Computed values

PBEsol+D3 gives cubic indium(II) telluride in #225 (at 4 GPa) an average DOS within approximately ±0.2 eV of the Fermi level of 0.393 states/eV per atom.

DFT-PBEsol predicts that rock-salt zirconium(IV) carbide (+2.4% biaxial strain in the (110) plane) has an average DOS within approximately ±0.2 eV of the Fermi level of 0.155 states/eV per atom, an average electron speed at the Fermi level of 5.386 10⁵ m/s, a total energy per atom referenced to zero strain of 22.32 meV atom⁻¹ and a ⟨σ∥⟩ (tension positive) of 11.36 GPa.

DFT-PBE gives trigonal Al2GaSrSi in #164 (+1% uniaxial strain along [1-100]) an average DOS within approximately ±0.2 eV of the Fermi level of 0.313 states/eV per atom, a total energy per atom referenced to zero strain of 0.449 meV atom⁻¹ and a uniaxial stress σ (positive in tension) of 0.605 GPa.

SCAN predicts that orthorhombic Au2La in #74 has an average DOS within approximately ±0.2 eV of the Fermi level of 0.719 states/eV per atom.

DFT-PBE predicts that cubic ScHF in #216 has an average DOS within approximately ±0.2 eV of the Fermi level of 0.611 states/eV per atom, an average electron speed at the Fermi level of 2.863 10⁵ m/s, a modulus of rigidity (Hill average) of 32.26 GPa, a VRH-averaged elastic modulus E of 87.00 GPa, an elastic stiffness c11 of 143.2 GPa and an elastic stiffness c12 of 71.87 GPa.

rVV10 predicts that monoclinic IrOsSe4 in #10 (at 3 GPa) has an average DOS within approximately ±0.2 eV of the Fermi level of 0.948 states/eV per atom.

DFT-PBE gives hexagonal GaHg2 in #189 (on the lattice of Ag2Ga) an average DOS within approximately ±0.2 eV of the Fermi level of 0.327 states/eV per atom.

PW91 gives tetragonal zirconium(II) hydride an average DOS within approximately ±0.2 eV of the Fermi level of 0.221 states/eV per atom.

DFT-PBEsol gives bcc elemental sodium an average DOS within approximately ±0.2 eV of the Fermi level of 0.460 states/eV per atom and an average electron speed at the Fermi level of 10.57 10⁵ m/s.

DFT-PBE predicts that trigonal MoTiSe3Te in #156 (on the lattice of WMoSe3Te) has an average DOS within approximately ±0.2 eV of the Fermi level of 0.342 states/eV per atom.

WC gives monoclinic Ni3PtSi4 in #6 (+3.38% shear strain between [100] and [010]) an average DOS within approximately ±0.2 eV of the Fermi level of 0.304 states/eV per atom.

vdW-DF-C09 predicts that TiTaSnSe6 in P3m1 (at 4 GPa) has an average DOS within approximately ±0.2 eV of the Fermi level of 0.344 states/eV per atom.